Compound	Space group	System	Theory	Final N_vac(In)	Final N_vac(P)	Total number of atoms left in interstitial, off-lattice or antisite positions	Number of same-species replacements	Distance between the initial and final positions of the primary knock-on atom (PKA) [Å]
cubic indium phosphide	F-43m	struck In lattice atom, primary knock-on atom with 4 bonds to P, initial kinetic energy 14.3 eV, directed along [0.34 0.92 -1], 49° from head-on with a bonded neighbor, aimed 1.0 Å wide of the In atom 4.0 Å ahead, one 144-atom simulation at 0 K	r²SCAN molecular dynamics	1	0.00	1	0.00	5.0